Simulation summary

one adsorbed O atom on an Cu(100) substrate
functional: r2SCAN+rVV10
d(ad–Cu), shortest, most stable site: 1.96 angstrom
adsorption height at the most stable site, measured from the clean surface's topmost atom: 0.84 angstrom
Bader charge in the most favourable adsorption site: -1.08 e
absolute value of the Hirshfeld-projected spin moment on the adatom, most stable site: 0.00 μB

isolated Mo adatom on 2 ML of pseudomorphic Cu on Ru(0001)
functional: r2SCAN+rVV10
remark: a lower site may have been missed; functionals disagree on its spin; the added element's arrangement is assumed
nearest-neighbor Cu distance at the saddle point of the minimum-barrier hop: 2.53 angstrom
height above the topmost atom of the clean surface at the saddle point of the lowest-barrier hop: 1.94 angstrom
Bader charge at the saddle point of the lowest-barrier hop: 0.33 e
Hirshfeld spin moment (absolute value) of the diffusing adatom at the top of the lowest hopping barrier: 4.21 μB